Formula & Space group & System & Theory & Remark & net magnetization [μB/atom] & experiment \\
\hline
GdAu2Li & Fm-3m & - & HSE06 & - & 1.9 & - \\
MnFePtNi & P4mm, tetragonal & - & rSCAN & not the ground state & 2.1 & - \\
MnN$_{2}$Se$_{2}$ & P$\bar{3}$m1, trigonal & -1.5% isotropic strain within the (0001) plane & rev-vdW-DF2 & - & 0.5 & - \\
Fe$_{5}$Si & P$\bar{6}$2m, hexagonal & - & BLYP & - & 1.9 & - \\
EuCo$_{4}$As$_{3}$ & P4/mmm, tetragonal & with the lattice vectors of EuCo$_{4}$P$_{3}$ & r2SCAN & - & 0.9 & - \\
Fe$_{3}$PtPdNi$_{7}$ & Pmmm, orthorhombic & - & rMGGAC & - & 1.3 & - \\
CoAg$_{2}$Cu$_{2}$ & I4/mmm, tetragonal & -1% isotropic strain within the (001) plane & r2SCAN & - & 0.4 & - \\
L10 NiFe & P4/mmm & - & LDA & - & 1.5 & Fe0.5Ni0.5 (alloy, Fm-3m): saturation moment per atom = 1.56 μB (single crystal, 300 K, disordered, volume magnetization) \\
BaMnAs$_{2}$O$_{8}$ & C2/m, monoclinic & - & HSE06 & - & 0.2 & - \\
MnAu$_{3}$ & Pm$\bar{3}$m, cubic & - & revTPSS & not the ground state & 1.1 & - \\
D022 VPd$_{3}$ & I4/mmm, tetragonal & - & HSEsol & - & 0.3 & - \\
C10H14FeN4O12 & P-1 & at 4 GPa & LDA & - & 0.1 & - \\
FeCoPtNi$_{5}$ & Pmm2, orthorhombic & - & PBEsol & - & 1.0 & - \\
Mn$_{6}$CN$_{2}$ & P$\bar{3}$1m, trigonal & at 10 gigapascals & LDA & doubtful: it relaxed to a cell whose proportions differ from the given one's by over 8% & 0.0 & - \\
YMnCuP$_{2}$ & I$\bar{4}$m2, tetragonal & - & r2SCAN & not the ground state; doubtful: it relaxed to a cell whose proportions differ from the given one's by over 8% & 0.8 & - \\
Fe$_{2}$CoNi & P4/mmm, tetragonal & -1.5% isotropic strain within the (110) plane & LDA & - & 2.0 & - \\